First-principles data

Q: What does DFT (r2SCAN) give for a (0001)-oriented Co$_{3}$MnGe$_{2}$ surface (P$\bar{3}$m1)?
A: The E$_{surf}$ is 1.21 J m⁻².

Q: What does DFT (r2SCAN) give for the (101) surface of La2Ir2In (C2/c)?
A: The E$_{surf}$ is 0.96 J m⁻².

Task: estimate the DFT (r2SCAN) result for a (110)-oriented Bi$_{7}$FeAl$_{8}$B$_{16}$O$_{48}$ surface (C2) (remark: may be polar).
Answer: E$_{surf}$ 0.93 J m⁻²

Task: estimate the r2SCAN+rVV10 result for a (001)-oriented ordered Hg$_{0.5}$Cd$_{0.5}$S surface (I$\bar{4}$2d).
Answer: E$_{surf}$ 0.52 J m⁻²

Task: estimate the DFT (r2SCAN) result for a (312)-oriented SnPtZr$_{6}$ surface (Pm$\bar{3}$).
Answer: E$_{surf}$ 1.75 J m⁻²

Task: estimate the r2SCAN+rVV10 result for the (11-24) surface of Ba2Ga3Ge (P-6m2).
Answer: E$_{surf}$ 0.84 J m⁻²

Task: estimate the DFT (r2SCAN) result for the (110) surface of Ti2NbSi (P42/n).
Answer: E$_{surf}$ 2.06 J m⁻²

Q: What does DFT (r2SCAN) give for the (010) surface of Er2CuGe6 (Amm2)?
A: The E$_{surf}$ is 0.90 J m⁻².

Q: What does DFT (r2SCAN) give for a (10$\bar{1}$3)-oriented InYSr surface (P6$_{3}$/mmc)?
A: The E$_{surf}$ is 0.72 J m⁻².

Task: estimate the DFT (r2SCAN) result for a (100)-oriented MnSrN$_{2}$ surface (P2$_{1}$/c).
Answer: E$_{surf}$ 0.68 J m⁻²

Task: estimate the r2SCAN+rVV10 result for a (230)-oriented InMg$_{2}$SbN$_{4}$ surface (Pmn2$_{1}$).
Answer: E$_{surf}$ 1.60 J m⁻²

Task: estimate the r2SCAN+rVV10 result for the (310) surface of CaLa2Bi2 (P4/mbm).
Answer: E$_{surf}$ 0.94 J m⁻²

Task: estimate the r2SCAN+rVV10 result for a (010)-oriented SnCdCu$_{2}$Te$_{3}$Se surface (Cm).
Answer: E$_{surf}$ 0.61 J m⁻²

Task: estimate the DFT (r2SCAN) result for the (10-11) surface of YCo6P4 (P-6m2).
Answer: E$_{surf}$ 1.79 J m⁻²

Task: estimate the r2SCAN+rVV10 result for a (310)-oriented A15 trimolybdenum silicide surface (Pm$\bar{3}$n).
Answer: E$_{surf}$ 3.25 J m⁻²

Task: estimate the r2SCAN+rVV10 result for a (100)-oriented Th$_{4}$GeAs$_{3}$ surface (Pm$\bar{3}$m).
Answer: E$_{surf}$ 1.07 J m⁻²